DFT results

Task: estimate the r²SCAN result for orthorhombic Al5Ag5LaBa (No. 47).
Answer: D(E_F) 0.38 per eV per atom

Task: estimate the r²SCAN result for BaPt4P6 (C2/c).
Answer: atomic volume 17.7 Å^3/atom

Task: estimate the r²SCAN result for La2MnRhSi4 (Amm2).
Answer: Curie-Weiss temperature θ_CW -358 K and maximum magnon velocity 35 km/s

Q: What does r²SCAN give for orthorhombic CuPd6Cr2 (No. 69)?
A: The worst-axis resistivity scaling figure of merit ρ_0 × λ is 17.7 ×10⁻¹⁶ Ω m².